According to r2SCAN, a dilute Ga impurity in CsCl-type ruthenium monoaluminide (remark: it replaces Al) has a solution energy E_sol at solute saturation of -0.01 eV, a volume change ΔV of 0.4 Å³ per solute atom and a binding energy Eb of the most strongly bound adjacent solute–vacancy pair of 0.15 eV.
At the r2SCAN level, a dilute B-for-Si substitution (BSi) in NiSi (nickel monosilicide) in Pmmn, No. 59 shows a solution energy E_sol at solute saturation of 1.12 eV and a volume change ΔV of -6.2 Å³ per solute atom.
At the r2SCAN level, a dilute Ge impurity in La₆Pd₁₃Zn₄ in Im3̄m, No. 229 (remark: it replaces Pd) shows a solution energy E_sol at solute saturation of 0.20 eV and a volume change ΔV of 4.9 Å³ per solute atom.
According to r2SCAN, a dilute Cu solute in Co2Al5 in P63/mmc (remark: it replaces Co) has a solution energy E_sol at solute saturation of 0.29 eV and a volume change ΔV of 3.4 Å³ per solute atom.